Relaxed structures from a DFT study of interstitial H near the interface of orthorhombic Hf0.5Zr0.5O2(100) on amorphous SiO2

They can include metastable forms and reference structures, such as a clean host or a free molecule. Learned potentials proposed many of the starting structures, and made any amorphous part.

A periodic cell (HHf25O174Si37Zr25, charge +1), relaxed in r2SCAN:
262
Lattice="11.3069 0 0 0.0483 11.343 0 0 0 25.8547" pbc="T T T"
O 11.177 10.292 0.033
O 6.731 1.08 0.157
O 2.865 6.016 0.154
O 4.938 7.669 0.217
O 7.261 8.853 0.245
O 9.306 1.895 0.284
O 0.334 6.786 0.302
O 4.877 4.124 0.396
O 2.441 10.928 0.36
Zr 2.428 1.855 0.939
Zr 9.111 4.13 0.931
Hf 1.087 4.977 0.917
Hf 3.552 9.303 1.022
Zr 11.293 8.617 1.168
Hf 5.919 2.788 1.349
Zr 4.644 5.853 1.273
Zr 6.835 10.704 1.26
Hf 10.47 0.627 1.431
Hf 8.234 7.414 1.382
O 8.801 10.753 1.741
O 4.26 1.608 1.77
O 10.916 3.702 1.819
O 6.594 6.216 1.845
O 1.86 8.461 1.87
O 7.694 3.339 2.424
O 2.036 3.436 2.43
O 5.323 10.107 2.395
O 0.941 1.113 2.457
O 9.915 7.946 2.545
O 8.898 5.63 2.574
O 4.165 7.946 2.647
O 6.496 1.039 2.747
O 3.226 5.612 2.663
O 11.047 10.25 2.685
O 0.709 6.146 2.93
O 5.298 4.042 3.001
O 7.491 8.694 2.96
O 3.015 10.752 3.028
O 9.792 1.636 3.112
Zr 4.601 0.528 3.607
Zr 0.269 2.88 3.605
Zr 7.062 5.141 3.631
Zr 2.427 7.355 3.598
Zr 9.275 9.719 3.708
Hf 5.654 8.616 3.945
Hf 7.958 1.836 4.014
Hf 3.44 4.102 4.007
Hf 10.312 6.324 3.997
Hf 1.264 10.912 3.973
O 3.506 2.014 4.454
O 10.329 4.268 4.505
O 5.826 6.556 4.462
O 1.258 8.824 4.501
O 8.11 11.124 4.535
O 0.52 1.312 5.029
O 5.081 10.363 5.025
O 7.306 3.586 5.061
O 2.771 5.846 5.121
O 9.584 8.119 5.055
O 1.685 3.591 5.224
O 8.469 5.865 5.214
O 6.2 1.321 5.349
O 3.952 8.112 5.259
O 10.721 10.414 5.281
O 4.696 4.279 5.717
O 0.197 6.558 5.709
O 6.976 8.837 5.674
O 2.486 11.11 5.718
O 9.181 2.049 5.769
Zr 2.321 1.831 6.274
Zr 9.093 4.123 6.277
Zr 4.596 6.378 6.272
Zr 0.089 8.659 6.257
Zr 6.875 10.912 6.284
Hf 10.387 0.667 6.606
Hf 1.397 5.187 6.63
Hf 8.139 7.46 6.589
Hf 3.668 9.705 6.597
Hf 5.872 2.911 6.66
O 10.963 4.027 7.131
O 6.449 6.268 7.113
O 1.931 8.599 7.148
O 4.157 1.761 7.192
O 8.696 10.886 7.207
O 0.838 1.173 7.594
O 7.637 3.463 7.73
O 3.162 5.702 7.7
O 9.905 7.999 7.66
O 5.415 10.267 7.655
O 8.799 5.724 7.848
O 11.057 10.251 7.842
O 2.022 3.442 7.915
O 4.287 8.013 7.864
O 6.567 1.179 8.002
O 7.53 8.614 8.339
O 5.252 3.986 8.424
O 0.755 6.281 8.351
O 3.077 10.842 8.379
O 9.791 1.809 8.462
Zr 4.777 0.667 8.942
Zr 0.173 3.024 8.862
Zr 6.955 5.253 8.916
Zr 2.517 7.465 8.886
Zr 9.249 9.777 8.89
Hf 1.252 10.806 9.141
Hf 10.212 6.479 9.195
Hf 3.434 4.093 9.345
Hf 5.706 8.721 9.287
Hf 7.948 1.964 9.373
O 5.694 6.634 9.686
O 1.201 8.804 9.673
O 10.302 4.393 9.832
O 0.735 1.315 10.019
O 3.574 2.002 9.999
O 8.316 11.297 10.08
O 2.732 5.862 10.26
O 9.603 8.223 10.265
O 5.137 10.482 10.252
O 7.319 3.726 10.419
O 8.416 6.02 10.421
O 10.745 10.485 10.415
O 6.181 1.479 10.641
O 1.631 3.583 10.634
O 3.881 8.233 10.558
H 0.263 1.463 10.877
O 11.313 6.599 11.023
O 6.978 8.954 10.967
O 4.669 4.322 11.054
O 9.13 2.199 11.232
O 2.287 10.9 11.151
Zr 9.034 4.317 11.532
Zr 4.453 6.432 11.461
Zr 0.12 8.721 11.485
Zr 2.364 1.589 11.564
Zr 6.652 10.962 11.688
Hf 9.756 0.328 11.77
Hf 1.226 5.299 11.846
Hf 8.223 7.592 11.869
Hf 5.913 3.072 12.124
O 6.379 6.391 12.175
O 1.816 8.265 12.31
O 0.269 1.482 12.405
Hf 3.35 9.517 12.364
O 10.877 3.998 12.494
O 8.323 10.974 12.727
O 2.998 5.823 12.843
O 9.888 8.202 12.91
O 3.511 0.976 13.047
O 8.774 5.828 13.025
O 10.911 10.377 13.017
O 5.175 10.389 13.149
O 6.093 1.286 13.157
O 7.451 3.829 13.246
O 4.609 7.769 13.2
Si 0.274 2.82 13.326
O 1.895 3.208 13.275
O 4.511 3.418 13.566
Si 6.095 7.247 13.599
O 7.286 8.287 13.569
O 0.784 5.849 13.773
Si 4.847 0.506 13.863
Si 10.314 9.281 14.076
Si 7.803 5.169 14.182
O 2.698 9.86 14.218
Si 2.258 6.113 14.337
Si 3.153 3.483 14.406
O 6.465 6.023 14.638
O 10.99 2.518 14.743
O 0.302 8.711 14.836
O 2.857 4.861 15.179
O 2.526 7.428 15.21
Si 1.866 8.915 15.223
O 9.183 9.59 15.18
O 4.811 0.671 15.477
O 2.882 2.318 15.496
O 8.674 4.973 15.519
O 0.337 0.224 15.965
Si 11.039 1.705 16.143
Si 4.115 1.83 16.421
O 9.503 7.334 16.47
O 9.489 1.547 16.556
O 5.053 3.161 16.58
Si 9.197 8.92 16.673
O 1.775 9.519 16.741
Si 9.407 5.749 16.757
O 10.812 4.992 17.033
O 0.543 2.618 17.202
Si 0.531 10.467 17.174
O 7.502 3.043 17.342
O 10.442 9.65 17.432
O 7.776 9.124 17.462
Si 8.71 2.123 17.847
Si 6.053 3.564 17.794
O 3.675 1.385 17.916
Si 11.107 3.77 18.074
O 6.119 5.136 18.196
O 8.658 5.539 18.157
O 0.767 0.009 18.501
O 8.12 0.876 18.667
O 9.773 3.037 18.673
Si 7.078 8.887 18.935
O 5.584 2.711 19.083
Si 7.362 5.785 19.057
O 5.463 9.022 19.196
O 0.696 4.275 19.295
O 7.34 7.357 19.344
Si 4.268 1.823 19.384
O 1.246 6.864 19.657
O 7.78 9.936 19.945
Si 8.451 0.034 20.002
O 0.587 9.36 20.031
Si 0.316 10.934 19.985
O 4.721 0.502 20.169
O 10.068 11.197 20.168
Si 1.156 5.395 20.34
O 3.308 2.641 20.417
O 3.086 8.658 20.398
O 7.499 5.029 20.472
Si 1.542 8.194 20.541
Si 4.685 8.746 20.614
O 2.628 5.087 20.9
O 1.02 0.426 21.124
O 7.964 0.904 21.246
O 5.083 4.378 21.197
Si 3.575 3.911 21.426
O 5.209 7.4 21.352
O 0.181 5.478 21.64
Si 4.691 0.116 21.747
Si 6.579 4.596 21.727
O 5.037 9.884 21.717
O 1.051 7.909 22.065
O 7.172 3.226 22.314
O 3.27 0.4 22.401
Si 7.23 1.63 22.448
Si 1.698 0.648 22.557
O 5.76 0.982 22.594
Si 0.444 6.589 22.801
O 6.498 5.743 22.873
Si 5.471 6.998 22.9
O 3.384 3.688 23.027
O 1.407 2.133 23.138
O 4.085 6.676 23.656
O 10.393 6.756 23.659
O 6.182 8.206 23.743
O 1.209 10.927 23.668
O 8.111 1.373 23.79
O 1.604 6.195 23.845
Si 2.514 2.857 24.116
Si 2.811 6.941 24.647
O 3.316 1.745 24.959
O 2.643 8.473 25.147
Si 10.186 6.451 25.25
Si 5.883 8.686 25.236
Si 7.933 1.908 25.277
Si 1.13 11.117 25.252
O 1.87 3.593 25.47
O 10.68 4.8 25.506
O 7.44 3.413 25.63
O 5.208 10.114 25.613
O 0.593 1.244 25.782
O 8.639 5.911 25.808
O 9.684 8.001 25.838

A periodic cell (HHf25O174Si37Zr25, charge +1), relaxed in r2SCAN:
262
Lattice="11.3069 0 0 0.0483 11.343 0 0 0 25.8547" pbc="T T T"
O 9.681 7.991 0.001
O 11.184 10.278 0.028
O 6.732 1.069 0.151
O 2.866 6.01 0.159
O 4.933 7.658 0.218
O 9.306 1.88 0.279
O 0.33 6.771 0.319
O 7.256 8.833 0.255
O 4.872 4.11 0.405
O 2.444 10.923 0.363
Zr 2.433 1.842 0.934
Zr 9.115 4.115 0.937
Hf 1.089 4.963 0.923
Hf 3.551 9.3 1.046
Zr 11.298 8.607 1.172
Zr 4.647 5.846 1.274
Zr 6.84 10.696 1.256
Hf 10.471 0.611 1.425
Hf 5.92 2.775 1.352
Hf 8.235 7.398 1.398
O 8.805 10.73 1.735
O 4.265 1.584 1.765
O 10.919 3.686 1.823
O 6.595 6.196 1.858
O 1.861 8.443 1.885
O 7.7 3.32 2.429
O 2.042 3.417 2.429
O 5.339 10.084 2.403
O 0.947 1.091 2.453
O 8.9 5.61 2.591
O 9.926 7.923 2.557
O 6.5 1.021 2.738
O 3.234 5.593 2.666
O 4.17 7.924 2.655
O 11.048 10.233 2.679
O 0.717 6.117 2.945
O 5.307 4.014 3.013
O 7.499 8.661 2.977
O 3.023 10.72 3.014
O 9.796 1.614 3.107
Zr 4.615 0.499 3.599
Zr 0.277 2.855 3.604
Zr 7.07 5.113 3.647
Zr 2.431 7.33 3.609
Zr 9.28 9.695 3.711
Hf 7.961 1.815 4.01
Hf 3.444 4.085 4.005
Hf 10.318 6.3 4.01
Hf 5.66 8.588 3.953
Hf 1.268 10.885 3.965
O 3.511 1.986 4.438
O 10.342 4.238 4.52
O 5.835 6.527 4.477
O 1.257 8.797 4.503
O 8.104 11.099 4.523
O 0.527 1.282 5.025
O 5.083 10.337 5.028
O 7.314 3.56 5.073
O 2.775 5.818 5.128
O 9.584 8.094 5.066
O 1.691 3.562 5.213
O 8.489 5.827 5.245
O 6.201 1.3 5.333
O 3.957 8.084 5.264
O 10.724 10.386 5.266
O 4.693 4.246 5.726
O 0.2 6.528 5.725
O 6.973 8.804 5.683
O 2.495 11.076 5.706
O 9.18 2.018 5.76
Zr 2.357 1.798 6.239
Zr 9.132 4.077 6.301
Zr 4.596 6.348 6.28
Zr 0.09 8.64 6.259
Zr 6.867 10.891 6.28
Hf 10.378 0.632 6.599
Hf 1.389 5.146 6.638
Hf 8.135 7.43 6.596
Hf 3.671 9.678 6.607
Hf 5.884 2.881 6.657
O 6.453 6.224 7.125
O 1.939 8.555 7.14
O 4.176 1.717 7.169
O 10.989 3.971 7.164
O 8.695 10.832 7.171
O 0.862 1.13 7.581
O 7.647 3.438 7.747
O 3.157 5.669 7.71
O 9.917 7.952 7.666
O 5.421 10.239 7.662
O 11.052 10.226 7.829
O 2.083 3.378 7.876
O 8.801 5.686 7.896
O 4.303 7.981 7.867
O 6.556 1.162 7.992
O 7.534 8.573 8.339
O 9.795 1.752 8.42
O 5.266 3.96 8.437
O 0.749 6.222 8.372
O 3.081 10.81 8.381
Zr 0.325 2.817 8.843
Zr 6.949 5.226 8.935
Zr 2.521 7.441 8.883
Zr 9.229 9.768 8.893
Zr 4.758 0.655 8.962
Hf 10.213 6.475 9.18
Hf 1.24 10.8 9.151
Hf 7.94 1.953 9.349
Hf 5.713 8.731 9.287
Hf 3.445 4.071 9.351
O 5.733 6.631 9.71
O 1.195 8.753 9.657
O 10.254 4.158 9.86
O 3.541 1.992 9.986
O 8.324 11.323 9.989
O 0.654 1.201 10.095
O 9.605 8.177 10.242
H 9.965 3.265 10.285
O 2.734 5.849 10.275
O 5.175 10.487 10.262
O 10.728 10.387 10.379
O 7.295 3.744 10.493
O 8.47 5.988 10.486
O 3.898 8.228 10.534
O 6.199 1.489 10.644
O 1.597 3.564 10.578
O 7.044 9.001 10.946
O 11.289 6.524 11.017
O 9.213 2.285 11.141
O 4.651 4.327 11.058
O 2.275 10.849 11.129
Zr 2.187 1.565 11.514
Zr 4.454 6.443 11.463
Zr 0.136 8.675 11.469
Hf 10.005 0.435 11.665
Zr 8.911 4.399 11.713
Zr 6.741 11.006 11.706
Hf 1.248 5.281 11.86
Hf 8.225 7.632 11.865
Hf 5.871 3.073 12.128
O 6.388 6.434 12.194
O 1.839 8.239 12.287
Hf 3.361 9.531 12.332
O 10.83 4.038 12.526
O 0.273 1.524 12.587
O 8.47 11.192 12.61
O 3.017 5.84 12.854
O 9.881 8.232 12.896
O 3.48 1.038 12.972
O 10.973 10.37 12.957
O 8.739 5.907 13.142
O 5.168 10.434 13.106
O 6.086 1.314 13.165
O 4.6 7.814 13.177
O 1.878 3.325 13.256
O 7.411 3.903 13.286
Si 0.264 2.906 13.406
O 7.268 8.377 13.545
O 4.517 3.469 13.593
Si 6.087 7.325 13.594
Si 4.791 0.545 13.81
O 0.791 5.9 13.763
Si 10.336 9.325 14.043
O 2.693 9.902 14.176
Si 7.739 5.24 14.266
Si 2.264 6.161 14.336
Si 3.141 3.544 14.399
O 6.419 6.126 14.676
O 0.309 8.742 14.818
O 11.026 2.696 14.858
O 9.199 9.624 15.149
O 2.852 4.915 15.193
O 2.542 7.481 15.197
Si 1.874 8.964 15.194
O 4.749 0.704 15.43
O 2.845 2.373 15.478
O 8.604 5.007 15.591
O 0.349 0.294 15.964
Si 11.052 1.77 16.187
Si 4.083 1.864 16.389
O 9.507 7.366 16.469
O 9.496 1.583 16.575
O 5.037 3.187 16.557
Si 9.207 8.96 16.65
O 1.788 9.574 16.707
Si 9.4 5.788 16.792
O 10.794 5.005 17.048
Si 0.544 10.513 17.155
O 0.542 2.632 17.296
O 7.483 3.069 17.324
O 7.784 9.158 17.446
O 10.454 9.693 17.402
Si 8.688 2.157 17.849
Si 6.034 3.592 17.773
O 3.653 1.418 17.889
Si 11.078 3.8 18.117
O 6.12 5.165 18.175
O 8.671 5.589 18.201
O 0.796 0.014 18.502
O 8.078 0.912 18.658
O 9.731 3.075 18.696
Si 7.067 8.922 18.915
O 5.556 2.748 19.064
Si 7.343 5.818 19.059
O 5.45 9.058 19.18
O 0.66 4.314 19.334
O 7.31 7.392 19.331
Si 4.243 1.852 19.359
O 1.245 6.895 19.677
O 7.769 9.966 19.93
Si 8.436 0.065 19.983
Si 0.305 10.954 19.975
O 4.704 0.532 20.143
O 0.557 9.378 20.055
O 10.057 11.237 20.109
O 3.284 2.665 20.399
Si 1.145 5.43 20.365
O 3.074 8.703 20.401
O 7.471 5.065 20.473
Si 1.534 8.227 20.56
Si 4.677 8.78 20.603
O 2.618 5.109 20.916
O 0.988 0.444 21.131
O 7.969 0.925 21.242
O 5.069 4.381 21.201
O 5.193 7.431 21.345
Si 3.559 3.921 21.424
Si 4.682 0.149 21.722
Si 6.563 4.616 21.728
O 0.169 5.511 21.661
O 5.044 9.92 21.7
O 1.057 7.935 22.088
O 7.178 3.253 22.31
O 3.259 0.422 22.375
Si 7.226 1.655 22.437
Si 1.687 0.656 22.553
O 5.748 1.021 22.566
Si 0.439 6.616 22.821
O 6.475 5.764 22.871
Si 5.453 7.023 22.893
O 3.371 3.687 23.024
O 1.391 2.135 23.144
O 4.069 6.698 23.65
O 10.388 6.772 23.678
O 6.167 8.223 23.742
O 1.22 10.923 23.665
O 8.1 1.384 23.781
O 1.595 6.205 23.862
Si 2.507 2.853 24.115
Si 2.806 6.947 24.66
O 3.313 1.738 24.951
O 2.632 8.475 25.169
Si 5.878 8.68 25.244
Si 1.137 11.105 25.25
Si 7.931 1.902 25.274
Si 10.184 6.443 25.264
O 1.871 3.585 25.474
O 10.68 4.79 25.509
O 7.439 3.405 25.638
O 5.207 10.107 25.628
O 0.594 1.231 25.78
O 8.639 5.898 25.822

A periodic cell (HHf25O174Si37Zr25, charge -1), relaxed in r2SCAN:
262
Lattice="11.3069 0 0 0.0483 11.343 0 0 0 25.8547" pbc="T T T"
O 9.694 7.996 0.009
O 11.195 10.269 0.032
O 6.736 1.071 0.159
O 2.884 6.008 0.169
O 4.95 7.651 0.232
O 7.27 8.844 0.246
O 9.314 1.889 0.285
O 0.355 6.79 0.313
O 4.885 4.124 0.389
O 2.452 10.922 0.371
Zr 2.42 1.847 0.962
Zr 9.117 4.13 0.953
Hf 1.101 4.987 0.969
Hf 3.564 9.307 1.076
Zr 11.303 8.611 1.201
Zr 4.652 5.838 1.309
Zr 6.841 10.697 1.28
Hf 10.47 0.616 1.442
Hf 5.911 2.786 1.359
Hf 8.235 7.406 1.403
O 8.805 10.747 1.734
O 4.255 1.601 1.771
O 10.922 3.691 1.828
O 6.606 6.201 1.847
O 1.873 8.446 1.873
O 7.691 3.323 2.419
O 2.028 3.416 2.444
O 5.323 10.086 2.403
O 0.946 1.093 2.457
O 8.905 5.614 2.579
O 9.916 7.933 2.563
O 6.485 1.027 2.74
O 3.196 5.59 2.658
O 4.169 7.918 2.663
O 11.042 10.243 2.687
O 0.7 6.13 2.923
O 5.285 4.052 2.986
O 7.489 8.687 2.957
O 3.018 10.726 3.015
O 9.793 1.628 3.105
Zr 4.604 0.515 3.63
Zr 0.264 2.861 3.63
Zr 2.434 7.337 3.637
Zr 7.069 5.125 3.656
Zr 9.28 9.702 3.74
Hf 7.953 1.822 4.024
Hf 3.429 4.094 4.028
Hf 10.312 6.312 4.024
Hf 5.661 8.597 3.974
Hf 1.267 10.889 3.989
O 3.507 2.004 4.448
O 10.342 4.25 4.522
O 5.831 6.538 4.46
O 1.249 8.803 4.487
O 8.098 11.11 4.519
O 0.515 1.29 5.027
O 7.298 3.563 5.037
O 5.077 10.347 5.034
O 2.756 5.825 5.122
O 9.578 8.099 5.06
O 1.682 3.565 5.242
O 8.474 5.84 5.216
O 6.181 1.302 5.323
O 3.955 8.09 5.265
O 10.729 10.389 5.275
O 4.688 4.269 5.707
O 0.201 6.533 5.7
O 6.973 8.815 5.671
O 2.499 11.096 5.7
O 9.174 2.028 5.754
Zr 2.313 1.808 6.299
Zr 9.102 4.101 6.311
Zr 4.591 6.358 6.307
Zr 0.089 8.641 6.291
Zr 6.861 10.909 6.308
Hf 10.373 0.646 6.627
Hf 8.13 7.437 6.616
Hf 3.669 9.696 6.63
Hf 5.833 2.879 6.66
Hf 1.373 5.152 6.676
O 6.453 6.232 7.117
O 1.946 8.59 7.115
O 4.136 1.733 7.19
O 10.936 4.002 7.209
O 8.693 10.833 7.158
O 0.849 1.133 7.593
O 9.899 7.987 7.647
O 7.569 3.456 7.66
O 3.154 5.667 7.679
O 5.429 10.238 7.675
O 8.834 5.698 7.844
O 11.05 10.235 7.834
O 4.292 7.988 7.866
O 6.554 1.176 7.973
O 1.975 3.41 7.964
O 0.763 6.353 8.291
O 7.52 8.575 8.332
O 9.793 1.724 8.418
O 5.234 3.937 8.437
O 3.085 10.822 8.372
Zr 6.989 5.189 8.939
Zr 2.513 7.451 8.892
Zr 9.222 9.784 8.905
Zr 4.79 0.642 8.989
Zr 0.172 2.916 8.984
Hf 1.24 10.858 9.145
Hf 10.251 6.505 9.209
Hf 5.713 8.681 9.319
Hf 7.948 2.032 9.381
H 8.911 3.717 9.448
Hf 3.432 4.02 9.387
O 1.233 8.812 9.646
O 5.702 6.585 9.68
O 3.546 1.934 9.992
O 8.312 11.308 9.999
O 0.65 1.246 10.105
O 10.763 4.574 10.065
O 2.687 5.822 10.218
O 9.594 8.216 10.248
O 5.133 10.448 10.289
O 8.46 5.992 10.359
O 10.734 10.427 10.365
O 6.193 1.446 10.638
O 7.082 3.769 10.588
O 3.888 8.195 10.557
O 1.692 3.49 10.683
O 0.07 6.738 11.016
O 7.022 8.954 10.95
O 4.568 4.29 11.108
O 2.245 10.841 11.132
O 9.123 2.196 11.188
Zr 9.034 4.237 11.388
Zr 2.183 1.567 11.542
Zr 4.414 6.382 11.468
Zr 0.185 8.756 11.475
Hf 9.962 0.408 11.683
Zr 6.748 10.974 11.69
Hf 1.088 5.238 11.765
Hf 8.257 7.561 11.846
O 6.368 6.387 12.141
Hf 5.876 3.062 12.169
O 1.858 8.315 12.348
Hf 3.392 9.549 12.313
O 0.241 1.471 12.61
O 10.799 3.959 12.564
O 8.461 11.084 12.632
O 2.902 5.804 12.778
O 8.759 5.801 12.947
O 9.897 8.219 12.896
O 3.496 0.961 12.976
O 10.968 10.375 12.978
O 5.209 10.378 13.14
O 6.101 1.268 13.166
O 4.603 7.726 13.207
O 1.854 3.227 13.304
O 7.431 3.785 13.299
Si 0.239 2.847 13.435
O 7.295 8.287 13.529
O 4.49 3.436 13.638
Si 6.107 7.237 13.563
O 0.699 5.875 13.707
Si 4.815 0.498 13.813
Si 10.323 9.312 14.034
Si 7.826 5.152 14.129
O 2.748 9.896 14.204
Si 2.179 6.13 14.256
Si 3.101 3.517 14.409
O 6.506 6.03 14.615
O 0.301 8.775 14.84
O 11.015 2.649 14.903
O 2.482 7.434 15.143
O 2.77 4.904 15.154
Si 1.887 8.942 15.162
O 9.198 9.624 15.159
O 4.764 0.689 15.438
O 2.833 2.362 15.525
O 8.724 5.004 15.47
O 0.378 0.272 16.002
Si 11.061 1.736 16.227
Si 4.094 1.847 16.384
O 9.546 7.362 16.458
O 9.511 1.528 16.647
O 5.04 3.175 16.556
Si 9.236 8.948 16.643
Si 9.423 5.772 16.715
O 1.818 9.522 16.703
O 10.811 5.003 17.061
Si 0.586 10.464 17.157
O 0.534 2.608 17.347
O 7.495 3.081 17.309
O 10.478 9.673 17.419
O 7.812 9.144 17.452
Si 6.039 3.594 17.753
O 3.685 1.402 17.898
Si 8.682 2.166 17.872
Si 11.076 3.803 18.13
O 8.635 5.582 18.102
O 6.098 5.169 18.157
O 0.923 11.289 18.516
O 8.027 0.958 18.712
O 9.716 3.1 18.715
Si 7.096 8.912 18.915
Si 7.347 5.811 19.01
O 5.576 2.761 19.061
O 5.479 9.061 19.195
O 0.656 4.325 19.35
O 7.325 7.379 19.33
Si 4.272 1.854 19.356
O 1.273 6.904 19.697
O 7.809 9.954 19.928
Si 8.449 0.068 19.988
Si 0.325 10.949 19.977
O 10.079 11.28 20.037
O 4.742 0.541 20.15
O 0.532 9.37 20.125
O 3.308 2.659 20.402
O 7.484 5.045 20.422
Si 1.161 5.434 20.376
O 3.085 8.735 20.402
Si 1.552 8.235 20.585
Si 4.693 8.793 20.612
O 2.633 5.097 20.919
O 0.979 0.45 21.145
O 5.083 4.377 21.21
O 8.006 0.864 21.297
Si 3.574 3.91 21.436
O 5.189 7.439 21.355
Si 4.696 0.162 21.728
Si 6.591 4.612 21.695
O 0.189 5.521 21.673
O 5.064 9.933 21.708
O 1.108 7.928 22.116
O 7.217 3.246 22.263
O 3.263 0.427 22.361
Si 7.247 1.652 22.448
Si 1.692 0.664 22.566
O 5.757 1.042 22.572
O 6.52 5.771 22.829
Si 0.473 6.613 22.846
Si 5.473 7.013 22.899
O 3.38 3.676 23.032
O 1.398 2.146 23.15
O 4.102 6.657 23.659
O 10.417 6.781 23.688
O 6.174 8.216 23.75
O 1.234 10.929 23.674
O 8.106 1.4 23.797
O 1.632 6.188 23.869
Si 2.51 2.858 24.14
Si 2.84 6.939 24.674
O 3.308 1.731 24.96
O 2.675 8.473 25.151
Si 7.934 1.91 25.296
Si 10.202 6.452 25.28
Si 5.883 8.678 25.257
Si 1.145 11.104 25.265
O 1.877 3.591 25.494
O 10.696 4.806 25.529
O 7.443 3.415 25.636
O 5.213 10.107 25.63
O 0.594 1.229 25.782
O 8.649 5.908 25.812
